Simulation summary

compound  system  method  remark  result
clean TiN(100) surface  reaction [C2H6N]* + RuCp2 → C5H5* + [C2H6N]Ru(C5H5) (RuCp2 = bis(cyclopentadienyl)ruthenium) at a full inhibitor layer of bis(dimethylamino)dimethylsilane (bound by SiMe2(NMe2)2 → SiC4H12N* + C2H6N*; 1.1 per nm²), less one molecule per cell,, 1.78 nm² cell  r2SCAN+rVV10  not checked against measurements; from a constrained structure, not a true saddle  transition-state energy relative to the separated reactants 3.45 eV; surface reaction barrier starting from the adsorbed state 4.29 eV
Si(111), with one H on each top Si atom  band of the Si-H stretch of SiH bonded to three Si (the higher in wavenumber of 2 such; 2 modes per cell) at the reacting site after the step Si-H* + Hf(NEtMe)4 → Si-Hf(NEtMe)3* + HNEtMe, 1.2 nm² cell  PBEsol  not checked against measurements; the product may have lower forms; rough, from few k-points  in-plane IR intensity per cell (x + y) 0.7 km/mol
alpha-quartz silica  niobium atom occupying a silicon lattice site (Nb_Si), charge 0, spin 1/2, about C2 symmetry, nucleus: O with 2 Si at 1.61 Å, 4.26 Å from the atom with the most spin, mean of 2 alike  r2SCAN on HSE06 geometries  in a test radical the isotropic part was over 25% off the all-electron value  a_iso(¹⁷O) -0.93 MHz; ¹⁷O dipolar hyperfine coupling T (A∥ = a_iso + 2T) -0.17 MHz
clean (0001) facet of Ru  full inhibitor layer of butanethiol (bound by BuSH → C4H9S* + ½ H2), 1.57 nm² cell, 5.7 molecules per nm²  RPBE//r2SCAN+rVV10  r2SCAN+rVV10 missed its lab check on layers' densities and losses  mean reaction energy per molecule -0.79 eV; reaction energy for returning the most weakly bound molecule to the layer 0.09 eV